Computed values

Formula  Case  Theory  Remark  Equilibrium charge state [e]
one K atom dissolved in the fluorosilicate dielectric (SiOF) with 7% F  Fermi level at mid-gap  PBEsol on r2SCAN geometries  not checked against measurements; the glass is a bond-switching model  1
interstitial Ru in amorphous La2Si2O7  Fermi level at mid-gap  HSE06 on r2SCAN geometries  not checked against measurements; a learned potential made the glass  2